magnesium cyanamide (MgCN2) (space group R-3m, No. 166), Pb_Mg, Pb doping level: 12.5% | hybrid DFT (HSE06) | lattice parameter a: 3.375 angstrom | c-axis length: 14.22 angstrom | average bond length at the dopant site (6 nearest neighbors): 2.491 angstrom | ΔV/V (per-atom volumes): 7.125 %
MgVRuCo (space group F-43m), neutral Ru vacancy, 32-atom cell | DFT (r2SCAN) (remark: doubtful: the average over energy may be far from the value at the Fermi level itself, and can even change the other way) | density of electronic states g(E) within roughly 0.4 eV on either side of the Fermi level: 0.449 states/eV per atom
Cu2SiSSe2 (space group Cmc21), (100) surface, 17.0 Å film | MACE-MPA-0 (machine-learned potential) | γ_surf: 0.14 J/m^2
PdSnS4 (space group P2/m, No. 10), sheet, 2 layers thick | HSE12s | calculated direct band gap: 1.744 eV
Pt4PdCu7 (space group P-3m1, No. 164), Mn_Cu (site 1 of 4), Mn doping level: 3.57% | DFT (r2SCAN) | lattice parameter a: 2.701 angstrom | c-axis length: 25.32 angstrom | average bond length at the dopant site (12 nearest neighbors): 2.684 angstrom | ΔV/V (per-atom volumes): 0.453 %
Co2AgCu (space group R-3m, No. 166), (11-20) slab, t_film = 5.2 Å | PBEsol+DMFT | long-time d-shell moment in the paramagnet (maximum over sites): 1.682 Bohr magnetons | maximum instantaneous local moment of a d shell: 1.876 Bohr magnetons | mass enhancement m*/m: 5.849
Li3LaAt6 (space group C2, No. 5), neutral V_Li (site 2 of 3), 30-atom host supercell, chemical potentials taken from the elemental phases | r²SCAN+D4 (remark: doubtful: it includes the strain energy of another functional's geometry) | defect formation energy: 3.23 eV
NbCu2 (space group P6/mmm, No. 191), (10-11) slab, t_film = 10.5 Å | HISS | workfunction: 4.25 eV
MgCdTe2 (space group Pmn21, No. 31), neutral V_Cd, 32 atoms/cell | hybrid DFT (HSE06) (remark: doubtful: the cells may be in different spin or electronic states, so their differences needn't come from the stated change) | calculated widest DOS gap near the Fermi level E_F: 2.216 eV
Mg2InAsN4 (space group Pmn21, No. 31) | HSE06+BSE | 589 nm refractive index with excitonic contributions included: 2.407
Al2B3As3Sb2 (space group Imm2, No. 44), (010) slab, t_film = 7.5 Å | DFT (r2SCAN) (remark: doubtful: the cells may differ in a second way, such as a distortion that only some of them made, so their differences needn't come from the stated change) | density of electronic states g(E) within roughly 0.2 eV on either side of the Fermi level: 0.180 states/eV per atom
Mg3La4Ge (space group P4/mmm, No. 123), (110) slab, t_film = 13.9 Å | hybrid DFT (HSE06) | density of electronic states g(E) within roughly 0.2 eV on either side of the Fermi level: 0.707 states/eV per atom